First-principles data

GGA-PBEsol predicts that trigonal Cs3H2F [P-3m1] has an optical extinction coefficient at a wavelength of 193 nm of 0.746.
N12 predicts that NaHSe [P4mm] has an optical extinction coefficient at a wavelength of 193 nm of 1.405 and an orientationally averaged refractive index in the long-wavelength limit of 1.711.
r²SCAN predicts that beta′-TaRu (+1% biaxial strain in the (100) plane) (remark: doubtful: two programs disagree under PBEsol) has an optical extinction coefficient at a wavelength of 193 nm of 3.254.
GGA-PBEsol gives tetragonal Ac2HfN2Te2 [I4/mmm] an optical extinction coefficient at a wavelength of 193 nm of 2.192.
r²SCAN gives rhombohedral FeNiHf2O6 [R3] (remark: doubtful: two programs disagree under PBEsol) an optical extinction coefficient at a wavelength of 193 nm of 0.886.
GGA-PBEsol predicts that tetragonal Li2AlGaSe4 [I-4] has an optical extinction coefficient at a wavelength of 193 nm of 1.979.
GGA-PBEsol predicts that SrHfP2O8 [P-3] has an optical extinction coefficient at a wavelength of 193 nm of 0.559.
GGA-PBEsol predicts that orthorhombic strontium metaborate [Cccm] has an optical extinction coefficient at a wavelength of 193 nm of 0.048.
r²SCAN gives orthorhombic yttrium orthoscandate [Pnma] (remark: doubtful: two programs disagree under PBEsol) an optical extinction coefficient at a wavelength of 193 nm of 0.999.
r²SCAN predicts that In3Ga3PSb5 [Pmm2] has an optical extinction coefficient at a wavelength of 193 nm of 2.308.
GGA-PBEsol gives rhombohedral Be2Zn3S4Te [R3m] an optical extinction coefficient at a wavelength of 193 nm of 2.420.
r²SCAN predicts that tetragonal SiGeO4 [I-4] (remark: doubtful: two programs disagree under PBEsol) has an optical extinction coefficient at a wavelength of 193 nm of 0.073.